HSE06 hybrid DFT run on triclinic In2AlAs3 (P1, #1), substitutional gallium on the indium site (Ga_In) (site 1 of 4), 1 out of 12 finished: computed largest eigenvalue gap in the neighborhood of the Fermi level = 1.089 eV, computed occupied-unoccupied gap = 1.089 eV
HSE06 hybrid DFT run on SrLaCoH6 (F-43m) finished: density of states within about 0.4 eV of the Fermi energy = 0.021 states/eV per atom, DOS spin polarization near EF = 67.63 %
GGA-PBEsol run on monoclinic Li2ScMnSe4 (P2/m, #10), neutral scandium vacancy (V_Sc), 32 atoms per supercell finished: density of states within about 0.4 eV of the Fermi energy = 0.335 states/eV per atom, DOS spin polarization near EF = 51.75 %, net spin magnetisation per cell = 13.1 μ_B, largest local magnetic moment (spin contribution) = 3.268 μ_B
r2SCAN meta-GGA run on cubic MnRhPtAl (F-43m, #216), (110) slab, 6.4 Å thick layer finished: WF = 4.67 eV
HSE06 hybrid DFT run on CuInO3 (R3m), (11-20) surface, 8.5 Å film (remark: doubtful: the cells may differ in a second way, such as a distortion that only some of them made, so their differences needn't come from the stated change) finished: computed E_gap = 1.59 eV
r2SCAN meta-GGA run on hexagonal Mg3Y3Au2Cu (P-62m, #189), (10-10) slab, 13.0 Å thick layer finished: WF = 3.23 eV
r2SCAN+D3(BJ) run on monoclinic W2Mo3S6Se4 (Cm, #8) finished: hole conductivity effective mass (directional harmonic mean) = 0.771 m_e
HSE06 hybrid DFT run on ZrPt7Si2 (I4/mmm) finished: density of states within about 0.2 eV of the Fermi energy = 0.172 states/eV per atom
HSE06 hybrid DFT run on monoclinic K2NaTlI4 (P2/m, #10), neutral potassium vacancy (V_K) (site 2 of 2), 32-atom cell, chemical potentials of the pure elements (remark: doubtful: it includes the strain energy of another functional's geometry) finished: formation energy = 4.10 eV
PET-OMat-S+D3(BJ) (machine-learned potential) run on Li2SiTeSe2 (Cmc21) finished: average volume per atom = 24.0 Å³/atom
r2SCAN meta-GGA run on K5CoSeO2 (P4/mmm), neutral O vacancy, 36-atom cell, from the pure elements finished: formation energy = 6.09 eV
HSE06 hybrid DFT run on NaCl-type cerium monoxide, (001) slab, 12.3 Å thick layer finished: WF = 2.09 eV
GGA-PBEsol run on orthorhombic Ti2VSi3 (Amm2, #38), (010) slab, 3.7 Å thick layer finished: γ_surf = 2.36 J/m2
r2SCAN+D3(BJ) run on orthorhombic MgSnO2 (Aem2, #39), neutral tin vacancy (V_Sn), 32 atoms per supercell finished: computed largest eigenvalue gap in the neighborhood of the Fermi level = 1.623 eV, computed occupied-unoccupied gap = 1.623 eV
HSEsol run on InBN2 (I-42d), (110) surface, 4.8 Å film finished: computed direct band gap = 1.688 eV
GAM run on cubic Ca4PoTe3 (Pm-3m, #221) finished: static dielectric constant ε0 = 16.4
HSE06 hybrid DFT run on tetragonal Ca8AuBi5 (I-4, #82), neutral bismuth vacancy (V_Bi) (site 1 of 2), 28-atom cell, chemical potentials of the pure elements (remark: doubtful: it includes the strain energy of another functional's geometry) finished: formation energy = 2.83 eV
r2SCAN meta-GGA run on orthorhombic Ca3Zn (Pnma, #62) finished: E_f = -0.12 eV/atom
MACE-MPA-0 (machine-learned potential) run on hexagonal Co3Pd2 (P63/mmc, #194) finished: compression modulus = 174 GPa
DFT-LDA run on tetragonal Hf2IrAl8 (P4/mmm, #123), neutral carbon at an interstitial site (C_i), 33-atom cell, chemical potentials of the pure elements (remark: doubtful: it includes the strain energy of another functional's geometry) finished: formation energy = 0.54 eV
BEEF-vdW run on Cs4CuAgNb2S8 (F222) (remark: doubtful: it includes the strain energy of another functional's geometry) finished: formation energy referenced to the Fddd phases of Cs2AgNbS4 and Cs2CuNbS4 = 6.328 meV atom⁻¹
HSE06 hybrid DFT run on cubic Pd6Ag2B (Fm-3m, #225), (111) slab, 9.3 Å thick layer finished: computed E_gap = 0.00 eV
MACE-MPA-0 (machine-learned potential) run on Y6SbP2Se3 (P-1), As substituting for P, 1 in 6 finished: substitutional energy = 0.27 eV
r2SCAN+SOC run on rhombohedral Sr2IrZn (R3m, #160), neutral iridium vacancy (V_Ir), 28 atoms per supercell finished: density of states within about 0.4 eV of the Fermi energy = 0.592 states/eV per atom
r2SCAN meta-GGA run on Hf2NiC (Cmcm), (110) surface, 16.4 Å film finished: ⟨dNN⟩ = 2.276 Å, extent of the slab's atomic coordinates along the surface normal = 15.88 Å, shortest interatomic distance = 2.076 Å
B3LYP run on monazite-type calcium selenate, neutral oxygen vacancy (V_O) (site 1 of 4), 24 atoms per supercell finished: computed largest eigenvalue gap in the neighborhood of the Fermi level = 5.261 eV, computed occupied-unoccupied gap = 5.261 eV
r2SCAN meta-GGA run on hexagonal RbSnBi (P63mc, #186), neutral rubidium vacancy (V_Rb), 24 atoms per supercell finished: mean outward relaxation of the nearest neighbours around the defect = -0.020 Å, maximum host-atom displacement = 0.057 Å
r2SCAN+D3(BJ) run on monoclinic Sc5Si6 (P2/m, #10), substitutional magnesium on the scandium site (Mg_Sc) (site 2 of 3), 1 out of 20 finished: density of states within about 0.4 eV of the Fermi energy = 0.404 states/eV per atom
HSEsol+SOC run on WIr2Al8 (Immm), (001) surface, 5.5 Å film finished: density of states within about 0.2 eV of the Fermi energy = 0.411 states/eV per atom
r2SCAN+D3(BJ)-ATM run on hexagonal KAg2 (P63/mmc, #194), (10-10) slab, 5.0 Å thick layer finished: WF = 2.54 eV
HSE06 hybrid DFT run on monoclinic Ga2AlAs3 (C2, #5), (100) slab, 6.0 Å thick layer finished: ionization potential (IP) = 5.52 eV
HSE06 hybrid DFT run on Sc2TiZnN (P2/m) finished: density of states within about 0.4 eV of the Fermi energy = 0.344 states/eV per atom